At the r²SCAN level, KNa4CuO2Se (P4/mmm) shows a closest Cu–O contact distance of 1.78 Å, a closest Na–O contact distance of 2.34 Å, a closest K–O contact distance of 2.58 Å and a closest Na–Se contact distance of 3.20 Å.
According to r²SCAN, CdPtSbO6 (P-31c) has a closest Pt–O contact distance of 1.98 Å, a closest Sb–O contact distance of 2.00 Å and a closest Cd–O contact distance of 2.31 Å.
At the r²SCAN level, Ca2PdCu3Sn4 (P-4m2) shows a closest Cu–Sn contact distance of 2.53 Å, a closest Pd–Sn contact distance of 2.63 Å and a closest Ca–Sn contact distance of 3.38 Å.
According to r²SCAN, SrZnAl3 (I4mm) has a closest Zn–Al contact distance of 2.57 Å and a closest Sr–Zn contact distance of 3.29 Å.
According to r²SCAN, TiCuSi (Pnma) has a closest Cu–Si contact distance of 2.32 Å and a closest Ti–Si contact distance of 2.62 Å.
According to r²SCAN, cubic Laves phase YRh2 has a shortest Rh–Rh distance of 2.65 Å and a closest Y–Rh contact distance of 3.11 Å.
According to r²SCAN, BaSr10Ca2 (Fmmm) has a shortest Ca–Ca distance of 3.88 Å, a shortest Sr–Sr distance of 3.88 Å, a closest Sr–Ca contact distance of 3.98 Å and a closest Ba–Sr contact distance of 4.89 Å.
According to r²SCAN, La2PdPt4Si3 (P-4m2) has a closest Pt–Si contact distance of 2.35 Å, a closest Pd–Pt contact distance of 2.62 Å and a closest La–Pt contact distance of 3.17 Å.
At the r2SCAN+rVV10 level, CsAlBr4 (Pnma) shows a closest Al–Br contact distance of 2.30 Å and a closest Cs–Br contact distance of 3.66 Å.
According to r²SCAN, KNaBa2(BO3)2 (C2/m) has a closest B–O contact distance of 1.38 Å, a closest Na–O contact distance of 2.33 Å, a closest K–O contact distance of 2.61 Å and a closest Ba–O contact distance of 2.79 Å.
At the r²SCAN level, CaMgAu4Zn2 (R-3m) shows a closest Mg–Au contact distance of 2.64 Å, a closest Au–Zn contact distance of 2.68 Å and a closest Ca–Au contact distance of 3.06 Å.
At the r²SCAN level, Nb3MoGa2C2 (P3m1) shows a closest Mo–C contact distance of 2.12 Å, a closest Nb–C contact distance of 2.18 Å, a closest Mo–Ga contact distance of 2.74 Å and a closest Nb–Ga contact distance of 2.81 Å.
According to r²SCAN, LiV2Se4 (C2/m) has a closest V–Se contact distance of 2.49 Å and a closest Li–Se contact distance of 2.64 Å.
At the r²SCAN level, MgNiGe (I4/mmm) shows a closest Ni–Ge contact distance of 2.43 Å and a closest Mg–Ni contact distance of 2.70 Å.
According to r²SCAN, MoMnP2 (P6_3/mmc) has a closest Mn–P contact distance of 2.38 Å and a closest Mo–P contact distance of 2.46 Å.
According to r²SCAN, Cs2SrPu3O12 (R-3m) has a closest Pu–O contact distance of 1.84 Å, a closest Sr–O contact distance of 2.60 Å and a closest Cs–O contact distance of 3.09 Å.
At the r²SCAN level, Hf11Ga10 (I4/mmm) shows a shortest Ga–Ga distance of 2.58 Å and a closest Hf–Ga contact distance of 2.60 Å.
At the r²SCAN level, Ti8CrGa2 (Immm) shows a closest Ti–Cr contact distance of 2.37 Å, a closest Ti–Ga contact distance of 2.78 Å and a shortest Ti–Ti distance of 2.78 Å.
At the r²SCAN level, PdCu2Ag (Fm-3m) shows a closest Cu–Ag contact distance of 2.61 Å and a closest Pd–Cu contact distance of 2.61 Å.
According to r²SCAN, SrSbO2Cl (Cmcm) has a closest Sb–O contact distance of 2.08 Å, a closest Sr–O contact distance of 2.55 Å and a closest Sr–Cl contact distance of 3.11 Å.
At the r²SCAN level, Mg4PtAu (P4/mmm) shows a closest Mg–Pt contact distance of 2.70 Å and a closest Mg–Au contact distance of 2.77 Å.
According to r2SCAN+rVV10, C17H13CuN3O6 (C2) has a closest N–Cu contact distance of 1.98 Å.
At the r²SCAN level, Cs2CoPu3O12 (R-3m) shows a closest Pu–O contact distance of 1.87 Å, a closest Co–O contact distance of 2.01 Å and a closest Cs–O contact distance of 3.24 Å.
At the r²SCAN level, LaCeRu2Sn2 (Cm) shows a closest Ce–Ru contact distance of 2.23 Å, a closest La–Ru contact distance of 2.64 Å and a closest Ru–Sn contact distance of 2.68 Å.
At the r²SCAN level, Nb2CrMn5B2 (P4/mbm) shows a closest Mn–B contact distance of 2.17 Å, a closest Cr–Mn contact distance of 2.51 Å and a closest Nb–B contact distance of 2.52 Å.
At the r²SCAN level, Tl2SrO4 (Pnma) shows a closest Tl–O contact distance of 2.16 Å and a closest Sr–O contact distance of 2.57 Å.
According to r²SCAN, Fe2CoB2 (Immm) has a shortest B–B distance of 1.76 Å, a closest Co–B contact distance of 2.01 Å and a closest Fe–B contact distance of 2.20 Å.
According to r²SCAN, Ti2Cr2AlC3 MAX phase has a closest Cr–C contact distance of 1.99 Å, a closest Ti–C contact distance of 2.12 Å and a closest Cr–Al contact distance of 2.74 Å.
According to r²SCAN, La2ZnAl7 (P-4m2) has a shortest Al–Al distance of 2.56 Å, a closest Zn–Al contact distance of 2.61 Å and a closest La–Al contact distance of 3.33 Å.
At the r²SCAN level, ZrFeSi2 (Cmce) shows a closest Fe–Si contact distance of 2.33 Å, a shortest Si–Si distance of 2.35 Å and a closest Zr–Si contact distance of 2.72 Å.
According to r2SCAN+rVV10, RbPaF6 (Cmme) has a closest Pa–F contact distance of 2.11 Å and a closest Rb–F contact distance of 2.87 Å.
According to r²SCAN, MnPt3 (P6_3/mmc) has a closest Mn–Pt contact distance of 2.76 Å and a shortest Pt–Pt distance of 2.76 Å.